Simulation summary

Formula, Symmetry, System, Method, Remark, Result
monoclinic ordered LaLuS₂Te₀.₅Se₀.₅, #5, -, HSE, -, E_f -2.17 eV per atom
orthorhombic TiNbGaAl, #47, (100) plane strained biaxially by +1%, HSE, -, calculated band gap Eg 0.00 eV
PtRh, R-3m, -, GGA-PBEsol, -, elastic stiffness coefficient c13 196.9 GPa; elastic stiffness coefficient c33 494.8 GPa; elastic stiffness coefficient c44 126.0 GPa; Poisson's ratio (Hill) 0.314; vL (polycrystal) 5.147 km/s; transverse elastic wave velocity in the polycrystal 2.680 km/s
tetragonal Hf₂Zr₂VMoNi₂, #107, -, PET-OMat-S (machine-learned potential), -, E_f -0.20 eV per atom
rhombohedral MgBeZn₂Se₄, #160, -, GGA-PBEsol, without LO-TO splitting, highest phonon wavenumber at q = 0 (without LO–TO splitting) 524 cm-1
2H delafossite copper aluminum oxide, -, uniaxial [11̄00] strain of -3%, DD-RSH-CAM, -, calculated band gap Eg 4.25 eV
trigonal In₂Al₄N₃As₃, #156, -, GGA-PBEsol, -, cell volume per atom 17.8 Å³ per atom
CaC2-type strontium carbide, -, (100) plane strained biaxially by -0.5%, GGA-PBEsol, -, frequency of the lowest Γ-point optical mode (negative values denote imaginary frequencies) 194.6 cm-1
monoclinic LaHSe₂, #11, lattice fixed to that of LaHS₂, r²SCAN, without LO-TO splitting, highest phonon wavenumber at q = 0 (without LO–TO splitting) 2399 cm-1
LiMoOsAl, F-43m, -, PET-OMat-S (machine-learned potential), -, isotropic shear modulus μ (Hill approximation) 90.52 GPa; Hill-averaged Young's modulus 232.9 GPa; elastic stiffness coefficient c11 261.6 GPa; elastic stiffness coefficient c12 142.0 GPa; elastic stiffness coefficient c44 119.5 GPa; Poisson's ratio (Hill) 0.287
SrMgHgN2, I4mm, -, SCAN+rVV10, -, cell volume per atom 17.2 Å³ per atom
tetragonal Mo₂Al, #139, -, PET-MAD-S 1.6 (machine-learned potential), -, isotropic shear modulus μ (Hill approximation) 91.32 GPa; Hill-averaged Young's modulus 233.2 GPa; elastic stiffness coefficient c11 319.6 GPa; elastic stiffness coefficient c12 105.6 GPa; elastic stiffness coefficient c13 123.3 GPa; elastic stiffness coefficient c33 235.4 GPa
B1 calcium telluride, -, -, GGA-PBEsol, -, isotropic shear modulus μ (Hill approximation) 25.37 GPa; Hill-averaged Young's modulus 62.99 GPa; elastic stiffness coefficient c11 94.09 GPa; elastic stiffness coefficient c12 13.85 GPa; elastic stiffness coefficient c44 18.51 GPa; Poisson's ratio (Hill) 0.241
rhombohedral CuSiAsS, #160, -, WC, doubtful: it includes the strain energy of another functional's geometry, E_f -0.29 eV per atom
VCr3SeS5, P1, -, r²SCAN, not the ground state, magnetization M 1.10 Bohr magnetons per atom
NaInS2, P3m1, -, GGA-PBEsol, -, elastic stiffness coefficient c11 85.35 GPa; elastic stiffness coefficient c12 36.00 GPa; elastic stiffness coefficient c13 25.64 GPa; elastic stiffness coefficient c33 93.20 GPa; elastic stiffness coefficient c44 -2.83 GPa